Calculated properties

- monoclinic NiPtCo (space group P2/m): EAM (force field) G_VRH 53.69 GPa, Young's modulus (Voigt–Reuss–Hill average) 147.8 GPa, ν (Hill average) 0.377, longitudinal sound velocity vl (polycrystalline) 4.345 km/s, transverse acoustic velocity vT in polycrystalline form 1.932 km/s, ΘD (elastic) 283.2 K
- Sc4Au4SnGe3 (space group P-43m): SCAN heat of formation -1.0 eV/atom
- orthorhombic AlCsBr4 (space group Pnma): PBE heat of formation -1.6 eV/atom
- orthorhombic SnSi2O6 (space group C222): HSEsol calculated band-gap energy 5.1 eV
- rhombohedral Sb2SSeTe (space group R3m): r2SCAN+D3(BJ) calculated minimum direct energy gap 0.787 eV
- monoclinic Nb2Ta2HfC5 (space group Cm), neutral vacant C site (Va_C) (next to 3 Nb and 3 Ta), 30-atom cell, from the pure elements: PET-OMat-S (machine-learned potential) formation enthalpy -0.2 eV
- hexagonal Co12Ir3Pd (space group P-6m2): PBEsol density of states within about 0.4 eV of the Fermi energy 1.090 states/eV per atom, spin polarisation in the vicinity of the Fermi level -24.61 %, maximum local spin moment 1.725 μB, ΔE_mix vs. P-6m2 IrCo3 and P-6m2 PdCo3 12.24 meV per atom
- tetragonal FeMnVTi (space group P4mm): SevenNet-l3i5 (machine-learned potential) lowest optical phonon frequency at Γ (imaginary shown as negative) 116.1 cm⁻¹